Eu1 Sn1 (#63) / DFT (r2SCAN) / bulk modulus: 40 GPa
As3 Cu11 (#38) / DFT (r2SCAN) / mean Bader basin volume (Cu): 11.4 Å³ / mean Bader basin volume (As): 16.7 Å³
NiGeTeO6 (P-31c) / r2SCAN+U / bulk over shear modulus: 1.94 / longitudinal sound speed: 6.61 km/s / transverse sound speed: 3.65 km/s / mean sound speed: 4.07 km/s / Debye temperature: 552 K / minimum lattice thermal conductivity: 1.6 W/(m K)
Co1 S1 (#12) / r2SCAN+rVV10 / field gradient Vzz (Co): -2.45 ×10²¹ V/m² / field gradient's asymmetry (Co): 0.76 / quadrupole coupling size (Co): 24.9 MHz / highest NQR line (Co): 5.01 MHz / field gradient Vzz (S): 0.78 ×10²¹ V/m² / field gradient's asymmetry (S): 0.18
Cu2 In3 Y2 (#12) / DFT (r2SCAN) / states at the Fermi level: 0.35 per eV per atom
Ti2Co3In (P4/mmm) / DFT (r2SCAN) / states at the Fermi level per eV per atom of its element (Ti 3d): 0.43 / states at the Fermi level per eV per atom of its element (Co 3d): 0.23 / states at the Fermi level per eV per atom of its element (In 5s): 0.028 / states at the Fermi level per eV per atom of its element (In 5p): 0.13
YNi4Zn (F-43m) / DFT (r2SCAN) / field gradient Vzz (Y): 0.00 ×10²¹ V/m² / field gradient Vzz (Ni): -1.99 ×10²¹ V/m² / field gradient's asymmetry (Ni): 0.00 / quadrupole coupling size (Ni): 7.80 MHz / highest NQR line (Ni): 3.90 MHz / field gradient Vzz (Zn): 0.00 ×10²¹ V/m²
As3 Hf1 Zr2 (#71) / DFT (r2SCAN) / reflectance (450 nm): 40 % / reflectance (550 nm): 39 % / reflectance (633 nm): 38 % / reflectance (650 nm): 39 %
RuB2-type OsB₂ / DFT (r2SCAN) / field gradient Vzz (B): -0.64 ×10²¹ V/m² / field gradient's asymmetry (B): 0.81 / quadrupole coupling size (B): 0.624 MHz / highest NQR line (B): 0.344 MHz
Y2MnHfO6 (P21/c) / r2SCAN+U / largest spin moment within a sphere: 4.19 μB / best other order less best altermagnet: -1.4 meV per magnetic atom
O9 P3 Ru1 (#14) / DFT (r2SCAN) / bulk modulus: 49 GPa
CsGdS2 (R-3m) / r2SCAN+rVV10 / bulk modulus: 46 GPa